First-principles data

An In atom (bonded to 6 O at 2.11 to 2.56 Å) in InGaZnO4 with an amorphous structure (sample 5, generated by quenching, no defect introduced) was studied in r2SCAN with semicore states (remark: such values missed their lab check, which had only other elements; a learned potential made the glass), where its ¹¹⁵In C_Q equals 161 MHz.